{"compound": "LaZnIn", "space_group": "P63/mmc, hexagonal", "method": "r²SCAN", "density [g/cm³]": 6.77, "energy above competing phases [meV/atom]": 40, "states at Fermi level [per eV per atom]": 0.46}
{"compound": "1T-platinum ditelluride", "method": "r2SCAN+rVV10", "density [g/cm³]": 9.97, "energy above competing phases [meV/atom]": -80, "cohesive energy [eV/atom]": 4.14, "states at Fermi level [per eV per atom]": 0.40, "experiment": "density 10.16 g/cm³ (moncheite)"}
{"compound": "TiAsTe", "space_group": "Immm, orthorhombic", "method": "r²SCAN", "density [g/cm³]": 6.83, "energy above competing phases [meV/atom]": 14, "cohesive energy [eV/atom]": 4.03, "states at Fermi level [per eV per atom]": 0.12}
{"compound": "Zr2Ru5Si3", "space_group": "Cmc21, orthorhombic", "method": "r²SCAN", "density [g/cm³]": 8.65, "energy above competing phases [meV/atom]": 50, "cohesive energy [eV/atom]": 6.42, "states at Fermi level [per eV per atom]": 0.62}
{"compound": "ordered GaSb0.25As0.75", "space_group": "P-43m, cubic", "method": "r2SCAN+rVV10", "density [g/cm³]": 5.42, "energy above competing phases [meV/atom]": 29, "cohesive energy [eV/atom]": 3.37}
{"compound": "Tb11Rh4Cd9", "space_group": "Cmmm, orthorhombic", "method": "r²SCAN", "density [g/cm³]": 9.22, "energy above competing phases [meV/atom]": -32, "states at Fermi level [per eV per atom]": 0.65}
{"compound": "SrIr2O6", "space_group": "P-31m", "method": "r²SCAN", "density [g/cm³]": 7.46, "energy above competing phases [meV/atom]": 13, "cohesive energy [eV/atom]": 5.08}
{"compound": "Ba4Zn", "space_group": "I4/mmm, tetragonal", "method": "r²SCAN", "density [g/cm³]": 3.89, "cohesive energy [eV/atom]": 2.01, "states at Fermi level [per eV per atom]": 0.97}
{"compound": "TiCo7", "space_group": "Fm-3m, cubic", "method": "r²SCAN", "density [g/cm³]": 8.45, "cohesive energy [eV/atom]": 4.75, "states at Fermi level [per eV per atom]": 0.48}
{"compound": "Ag2In2GeS6", "space_group": "Cc", "method": "r²SCAN", "density [g/cm³]": 4.54, "energy above competing phases [meV/atom]": 0, "cohesive energy [eV/atom]": 3.45, "experiment": "density 4.6604 g/cm³ (monoclinic, calculated from X-ray cell, X-ray diffraction)"}
{"compound": "La3SiI3", "space_group": "I4132, cubic", "method": "r2SCAN+rVV10", "density [g/cm³]": 5.43, "energy above competing phases [meV/atom]": -36, "cohesive energy [eV/atom]": 4.56, "states at Fermi level [per eV per atom]": 0.42}
{"compound": "bromapatite (Ca5(PO4)3Br)", "method": "r²SCAN", "density [g/cm³]": 3.37, "energy above competing phases [meV/atom]": -13, "cohesive energy [eV/atom]": 5.77, "experiment": "density 3.376 g/cm³ (apatite, X-ray density, from lattice parameters)"}
{"compound": "Mg4Rh3Ag", "space_group": "R-3m, rhombohedral", "method": "r²SCAN", "density [g/cm³]": 6.96, "energy above competing phases [meV/atom]": 3, "cohesive energy [eV/atom]": 3.70, "states at Fermi level [per eV per atom]": 0.37}
{"compound": "Cu2SnTeS2", "space_group": "Cmc21, orthorhombic", "method": "r²SCAN", "density [g/cm³]": 5.37, "energy above competing phases [meV/atom]": 54, "cohesive energy [eV/atom]": 3.50, "states at Fermi level [per eV per atom]": 0.01}
{"compound": "SrPdSn3", "space_group": "I4mm, tetragonal", "method": "r²SCAN", "density [g/cm³]": 6.94, "energy above competing phases [meV/atom]": -15, "cohesive energy [eV/atom]": 3.73, "states at Fermi level [per eV per atom]": 0.36}
{"compound": "NaTi2O4", "space_group": "Pnma", "method": "r²SCAN", "density [g/cm³]": 4.16, "energy above competing phases [meV/atom]": -22, "cohesive energy [eV/atom]": 6.14, "states at Fermi level [per eV per atom]": 0.28}
{"compound": "Ti5NbFe4", "space_group": "R-3m", "method": "revTPSS", "density [g/cm³]": 6.89, "states at Fermi level [per eV per atom]": 0.94}
{"compound": "WC-type vanadium nitride", "method": "GGA-PBEsol", "density [g/cm³]": 6.47, "energy above competing phases [meV/atom]": -197, "states at Fermi level [per eV per atom]": 0.14, "experiment": "VN (face-centred cubic, Fm-3m): density 6.1 g/cm³"}
{"compound": "BaMg2Cu2", "space_group": "C2/m, monoclinic", "method": "r²SCAN", "density [g/cm³]": 4.21, "energy above competing phases [meV/atom]": 57, "cohesive energy [eV/atom]": 2.70, "states at Fermi level [per eV per atom]": 0.60}
{"compound": "SrAuGa", "space_group": "Imm2, orthorhombic", "method": "r²SCAN", "density [g/cm³]": 8.21, "energy above competing phases [meV/atom]": -19, "cohesive energy [eV/atom]": 3.41, "states at Fermi level [per eV per atom]": 0.49}
{"compound": "Sc2GeSe", "space_group": "R-3m, rhombohedral", "method": "r²SCAN", "density [g/cm³]": 4.80, "energy above competing phases [meV/atom]": 2, "cohesive energy [eV/atom]": 5.04, "states at Fermi level [per eV per atom]": 0.15}
{"compound": "ThS (thorium monosulfide)", "space_group": "Fm-3m, cubic", "method": "r²SCAN", "density [g/cm³]": 9.36, "cohesive energy [eV/atom]": 6.49, "states at Fermi level [per eV per atom]": 0.63, "experiment": "density 9.57 g/cm³ (NaCl type), cohesive energy 6.55 eV per atom (heat of atomization)"}
{"compound": "B1 lithium chloride", "method": "r2SCAN+rVV10", "density [g/cm³]": 2.15, "energy above competing phases [meV/atom]": -2022, "cohesive energy [eV/atom]": 3.59, "experiment": "density 2.074 g/cm³ (rock salt, 300 K, X-ray density), cohesive energy 164.8 kcal/mol"}
{"compound": "Rh6Pb2B", "space_group": "Fm-3m, cubic", "method": "r²SCAN", "density [g/cm³]": 12.90, "energy above competing phases [meV/atom]": 2, "cohesive energy [eV/atom]": 5.14, "states at Fermi level [per eV per atom]": 0.50}